Ir2Pb5 (C2/c), in the Ir2In5 lattice; HSE06 hybrid DFT; calculated bandgap 0.00 eV
SnTiMoS6 (P3m1); HSEsol+SOC; calculated bandgap 0.00 eV
Ti4Mn2Rh4Au2Al3Ga (Fmm2), -1.5% axial strain in the [010] direction; DFT (PBEsol); calculated bandgap 0.00 eV
ordered Sn0.5Si0.5O2 (Cmmm); r2SCAN meta-GGA; calculated bandgap 3.02 eV
WSi2 (Pnma), -1.6% isotropic strain within the (001) plane; rev-vdW-DF2; calculated bandgap 0.00 eV [observed: WSi2 (hexagonal, P6222): band gap = 0.4 eV (film, thermal gap from intrinsic region above 800 K, metastable phase, sheet resistivity vs temperature)]
SrBi2TiO6 (R3); DD-r2SCANH; calculated bandgap 4.29 eV
MnFe3Co3Pt (P4mm), -2% isotropic strain within the (001) plane; HSE06 hybrid DFT (remark: not the ground state); calculated bandgap 0.00 eV
Zr2V4TaMoGe4 (I4mm), in the Zr2Ti4TaMoGe4 lattice; HSE06 hybrid DFT; calculated bandgap 0.00 eV
CaMgPH (R-3m), -1% isotropic strain within the (0001) plane; HSE06 hybrid DFT; calculated bandgap 2.05 eV
Ir7Hg (Fm-3m), -1% isotropic strain within the (111) plane; MS2; calculated bandgap 0.00 eV
Pb3Cd3S2Te4 (P4mm); HSE06 hybrid DFT; calculated bandgap 0.00 eV
Sc3ZrAu2 (P4/mmm); r2SCAN meta-GGA; calculated bandgap 0.00 eV